[transition-state theory on HSE06-D3(BJ)//r2SCAN+rVV10 with a ωB97M-V cluster correction] H-terminated Si(001)-(2×1), reaction SiH3CH3(g) + H* → SiH2CH3* + H2(g) (exchange with a surface group; the two bonds swap partners) at a surface Si atom, cell area 2.36 nm² (remark: not checked against measurements): log10(kf/s⁻¹) at 800 °C starting from the adsorbed pre-reaction complex = -0.1
[r2SCAN + T-matrix and Boltzmann transport] zinc blende AlAs, Si in an interstitial position, N_defect = 1e20 cm^-3, charge state +2, free-carrier scattering omitted (remark: this method missed its lab check on dopants that give free carriers; the defect's scattering is probably a little low): phonon thermal conductivity kph at room temperature for a Casimir length of 20 nm = 6.17 W/(m K), phonon thermal conductivity kph at room temperature for a Casimir length of 100 nm = 11.5 W/(m K), phonon thermal conductivity kph at room temperature for a Casimir length of 1000 nm = 18.3 W/(m K)
[scalar-relativistic MP2] pair of neutral Ag and Cd atoms in vacuum, lowest-lying state found, central collision (b = 0), energy in the centre-of-mass frame (remark: not checked against measurements): closest-approach distance at 1 eV = 2.126 Å, closest-approach distance at 3 eV = 1.968 Å, closest-approach distance at 10 eV = 1.739 Å, closest-approach distance at 30 eV = 1.502 Å, closest-approach distance at 300 eV = 0.962 Å
[optB88-vdW on rev-vdW-DF2 geometries] α-quartz SiO2(0001) with a surface concentration of geminal silanols of 9.7 × 10¹⁴ cm⁻², ordered monolayer of the silanetriol C2H8O3Si (O-H* + R-Si(OH)3 → O-Si(OH)2R* + H2O, R = ethyl), coverage 3.25 molecules nm⁻², 2 per surface cell (remark: not checked against measurements; the silanes aren't cross-linked): energy change per molecule on reaction of the gas with the uncoated surface (negative if energy is released) = -0.74 eV
[rev-vdW-DF2] Ta(HBr)NBr2 adsorbate on an ε-TaN(10-11) slab with N termination (remark: some starts fell apart, so it may be short-lived): nearest-neighbour Ta_ads–N_surf distance = 2.00 Å, shortest bond from adsorbate Ta to surface Ta = 2.89 Å, nearest-neighbour Br_ads–Ta_surf distance = 2.70 Å, nearest-neighbour N_ads–Ta_surf distance = 2.10 Å, r_max(Ta–Br), adsorbate-internal bonds = 2.74 Å, r(Br–H) within the adsorbate = 1.47 Å
[HSE06 on r2SCAN geometries] amorphous form of InGaZnO4, Zn atom (bonded to 4 O; 3.12 Å from the defect) at interstitial H (charge -1; as a hydroxyl; nearest metals Zn at 2.5 Å, Ga at 2.7 Å, Zn at 2.7 Å, In at 2.8 Å and Zn at 2.8 Å) (remark: such values missed their lab check; a learned potential made the glass; metals trap two of the electrons, and in HSE06 such forms are almost never as stable as charge +1; includes a lasting rearrangement of the glass): nuclear quadrupole coupling constant C_Q of ⁶⁷Zn = 29.0 MHz
[PBEsol ΔSCF on r2SCAN+rVV10 geometries] clean Ru(0001) surface, surface Ru atom (bonded to 9 Ru, and to Cl of the adsorbate; level with the adsorbate-free surface's top heavy atom; one of 6 alike) beside the adsorbed product of the step TiCl3* → TiCl2* + Cl* (earlier: TiCl4 dissociates at its bond to Cl), coverage = 0.99/nm2 (remark: its lab check passed, but had no case like this; the product may have lower forms): BE(Ru 3d5/2) relative to the Fermi edge with single-line experimental calibration = 279.77 eV, Ru 3d5/2 core-level shift with respect to the substrate line = -0.23 eV
[HSE06//r2SCAN+rVV10] surface formed by adsorbing HF on bare MgO(100) at an areal density of 11.4 nm⁻², removal of one surface atom as MgF2(g), 1.41 nm² supercell (remark: not checked against measurements; a rebuilt layer, which a real surface needn't reach; an upper bound): minimum removal energy over the sites sampled, any ligands coming from the surface = 5.02 eV
[DFT-HSE06] monoclinic ZrO2 (space group P21/c), Hg on Zr's site, net spin 0 μB at charge 0 and 1 μB at charge -1, in a metastable form at charge 0 (remark: a lower electronic state was found; one charge is never the lowest (negative U); the host also self-traps holes; such barriers missed their lab check, and real ones can be far lower): classical barrier for hole capture at charge state -1 (configuration-coordinate diagram) = 0.00 eV, Marcus barrier height for hole trapping at the defect with charge -1 = 0.01 eV
[PBE0-D3(BJ)//ωB97X-D3(BJ)] GeHF + H⁻ channel of DEA to gaseous GeH2F (remark: not checked against measurements): reaction threshold energy from thermochemistry at 0 K = 1.28 eV
[one-shot HSE06 on r2SCAN+rVV10 orbitals and geometries] free-standing (101) slab of polar orthorhombic (Pca21) HfO2 with 4 cation layers, bulk P ∥ c, clean slab (remark: this method missed its lab check; the k-mesh can miss a band edge): bulk-based ionization potential (IP) of the positive polar face = 6.69 eV, E_vac − E_VBM(bulk) at the negative polar surface = 7.82 eV
[DFT-r2SCAN] polar orthorhombic (Pca21) ZrO2 with Ce on 25% of the cation sites, stress-free, one quasi-random Zr24Ce8O64 cell, lowest unconstrained path found for polarization reversal in 32 formula units (remark: not checked against measurements; the polar phase is strongly distorted; its saddle is one of uniform reversal): switching barrier Eb = 2.9 meV per formula unit
[r2SCAN+rVV10] Sc-doped wurtzite GaN with Sc on 58.3% of cation sites, fully relaxed, single Sc28Ga20N48 SQS, single domain (remark: this method missed its lab check): clamped-film piezoelectric coefficient d33,f along c = 35.41 pm/V
[DFT-HSE06] O interstitial in an amorphous In-Ga mixed oxide (In:Ga = 2:1 by moles of metal), at a site where it rests at charge 0 as a peroxide ion, with O bonded to In at 2.14 Å, In at 2.15 Å, and O bonded to In at 2.27 Å, In at 2.28 Å, In at 2.63 Å, Fermi level at the conduction band minimum, against ½O2 (remark: a learned potential made the glass; not checked against measurements, and a related check on crystals missed; one site in one model): energy of formation for charge state -2 = -0.49 eV
[scalar-relativistic r2SCAN] pair of neutral Ge and Ta atoms in vacuum, putative electronic ground state: E(HOMO) at a distance of 0.35 Å = -5.68 eV, E(HOMO) at a distance of 0.4 Å = -4.96 eV, E(HOMO) at a distance of 0.45 Å = -4.80 eV, E(HOMO) at a distance of 0.5 Å = -4.91 eV, E(HOMO) at a distance of 0.6 Å = -4.83 eV, E(HOMO) at a distance of 0.7 Å = -5.17 eV
[r2SCAN-D4//ωB97X-D3(BJ)] dissociative attachment of a free electron to an isolated AgI molecule producing Ag and I⁻ (remark: not checked against measurements): reaction threshold energy from thermochemistry at 0 K = -0.58 eV
[transition-state theory on optB88-vdW//r2SCAN+rVV10] amorphous Si3N4 with surface densities of 4.3 NH2 and 4.3 NH per nm², reaction N-H* + Hf(NO3)4 → N-Hf(NO3)3* + HNO3, at a gas pressure of 10 Pa, in a 1.16 nm² simulation cell (remark: not checked against measurements; its edge-sharing tetrahedra may be unusually reactive; one patch of a glass that a learned potential made; the slab has a lower form): Arrhenius activation energy for desorption of the gaseous product at 250 °C = 0.44 eV, log10 of the first-order rate constant for desorption of the gaseous product in s⁻¹ at 250 °C = 12.7
[r2SCAN-D4//ωB97X-D3(BJ)] the gas-phase dissociation GaH2(PH3) → GaH2 + PH3 (remark: not checked against measurements): BDE at 0 K = 0.59 eV
[rev-vdW-DF2] the reaction SiI2N(CH3)2* → SiIN(CH3)2* + I* on Si-terminated TaSi2(10-12): stretched Si-I bond length in the TS geometry (bond breaking) = 3.27 Å, magnitude of the imaginary vibrational wavenumber at the saddle point, slab kept rigid = 48 1/cm, net Bader charge of the adsorbate at the transition state = -0.72 e, ΔZPE‡ (forward) = -0.02 eV
[r2SCAN+rVV10] w-GaN with a 180° domain wall on (21-30), stepped IDB* (a kink each 2½ cells), propagating through movement of those kinks (remark: this method missed its lab check): excess length normal to the domain wall = 5 pm
[DFT-r2SCAN] rock salt AlN with Sr on 4.17% of the cation sites and Sn on 4.17% of the cation sites, stress-free, one quasi-random Al44Sr2Sn2N48 cell (remark: not checked against measurements): lattice parameter a = 4.132 Å
[r2SCAN+rVV10//rev-vdW-DF2] SiF3* dissociation to SiF2* + F* at the (211) surface of rhodium (remark: the same calculation in rev-vdW-DF2 missed its lab check; the slab's lower magnetic state isn't used): activation energy (Ea) relative to the adsorbed reactant state = 0.72 eV
[transition-state theory on rev-vdW-DF2//r2SCAN+rVV10] clean (100) surface of TiN, reaction [C2H3O2]* + Hf(NMe2)4 → NMe2* + [C2H3O2]Hf(NMe2)3* (Hf(NMe2)4 = tetrakis(dimethylamido)hafnium) at a full inhibitor layer of acetic acid (bound by AcOH → C2H3O2* + ½ H2; 5.6 per nm²), less one molecule per cell,, at a gas pressure of 10 Pa, in a 1.78 nm² simulation cell (remark: not checked against measurements; with estimated vibrations): log10 of the rate constant of the reverse reaction in s⁻¹ at 250 °C = 10.1
[PBEsol (partly with r2SCAN force constants) + T-matrix and Boltzmann transport] 4H-SiC (space group P63mc), Pt on C's site, 4H polytype, quasi-cubic (k) C site, charge +2, no free-carrier scattering, 1e20 defects/cm³ (remark: the same calculation in r2SCAN missed its lab check on dopants that give free carriers; the defect's scattering is probably a little low; from a small supercell, whose images affect the defect strongly): ⟨τph-def⁻¹⟩ at 2 THz (IFC perturbation only) = 0.31 ns⁻¹, ⟨τph-def⁻¹⟩ at 3 THz (IFC perturbation only) = 17 ns⁻¹, ⟨τph-def⁻¹⟩ at 4 THz (IFC perturbation only) = 17 ns⁻¹, ⟨τph-def⁻¹⟩ at 6 THz (IFC perturbation only) = 67 ns⁻¹, ⟨τph-def⁻¹⟩ at 8 THz (IFC perturbation only) = 130 ns⁻¹, ⟨τph-def⁻¹⟩ at 12 THz (IFC perturbation only) = 120 ns⁻¹
[BEEF-vdW on rescaled rev-vdW-DF2 geometries] diffusion of subsurface C toward the Pd(111) surface, carbon at 1.7 atoms per nm², moving from its lowest energy minimum at depths of 2.15 to 4.3 Å to its lowest at depths up to 2.15 Å: Ea (overall, without ZPE) = 1.27 eV
[HSE06 on r2SCAN geometries] Ga-Zn-O in the amorphous phase (Ga:Zn at. ratio 1:1), O atom (bonded to 1 Ga and 2 Zn at 1.86 to 1.98 Å), melt-quench model no. 2, without defects (remark: such values missed their lab check; a learned potential made the glass): ¹⁷O quadrupolar coupling constant C_Q = 5.40 MHz
[r2SCAN+rVV10//rev-vdW-DF2] MoO2Br2* + SiH3* → MoO2Br* + SiH3Br* on tetragonal MoSi2(112) (Si termination) (remark: the same calculation in rev-vdW-DF2 missed its lab check): activation barrier with respect to the separately adsorbed reactants = 1.10 eV
[optB88-vdW//rev-vdW-DF2] CN* on Ni/Si-terminated NiSi(111), supercell area of 1.16 nm² (remark: not checked against measurements): Ē_f per adsorbate (θ = 0.9 nm⁻², zero of energy: CH4(g), NH3(g), H2(g)) = 2.02 eV, Ē_f per adsorbate (θ = 3.5 nm⁻², zero of energy: CH4(g), NH3(g), H2(g)) = 2.10 eV, Ē_f per adsorbate (θ = 5.2 nm⁻², zero of energy: CH4(g), NH3(g), H2(g)) = 2.18 eV, Ē_f per adsorbate (θ = 6.0 nm⁻², zero of energy: CH4(g), NH3(g), H2(g)) = 2.30 eV, Ē_f per adsorbate (θ = 6.9 nm⁻², zero of energy: CH4(g), NH3(g), H2(g)) = 2.39 eV
[a collision-limit estimate on ωB97M(2)//PBE0-D3(BJ) with Lindemann falloff] gas-phase reaction SiBrCl3 → SiBrCl2 + Cl (remark: not checked against measurements): lg(k_upper / s⁻¹) at 300 °C, 100 Pa of N2 = -24.3
[ωB97M-V//r2SCAN+rVV10] a-Al2O3 slab with 7.2 surface OH per nm², inhibitor layer of butyltrihydroxysilane (bound by Si(nBu)(OH)3 + OH* → SiC4H11O3* + H2O), surface cell area 1.11 nm² (remark: r2SCAN+rVV10 missed its lab check on layers' densities and losses; one patch of a glass that a learned potential made; sensitive to the site; the slab has a lower form): incremental reaction energy per molecule from 0 to 0.9 molecules per nm² = -1.50 eV, incremental reaction energy per molecule from 0.9 to 1.8 molecules per nm² = -1.08 eV, incremental reaction energy per molecule from 1.8 to 2.7 molecules per nm² = -1.08 eV, incremental reaction energy per molecule from 2.7 to 3.6 molecules per nm² = -0.99 eV, incremental reaction energy per molecule from 3.6 to 4.5 molecules per nm² = -0.16 eV
[harmonic transition-state theory on r2SCAN+rVV10//rev-vdW-DF2] H transfer to the surface, AlH2(N(CH3)2)* → AlH(N(CH3)2)* + H*, on Al/Sc-terminated Al3Sc(111) (remark: the same calculation in rev-vdW-DF2 missed its lab check on barriers): log10(kf/s⁻¹) at 200 °C = 11.3, log10(kf/s⁻¹) at 300 °C = 11.8, log10(kf/s⁻¹) at 400 °C = 12.1, log10 of the backward rate constant in site⁻¹ s⁻¹ at 300 °C and unit coverages = 9.0, common logarithm of the reaction probability per molecule striking the surface from the gas at 300 °C = 0.0
[PBE0-D3(BJ)//ωB97X-D3(BJ)] gas-phase dissociative ionization e⁻ + SnMe3(NEt2) → SnMe2(NEt2)⁺ + CH3 + 2 e⁻ (remark: not checked against measurements): reaction threshold energy from thermochemistry at 0 K = 8.61 eV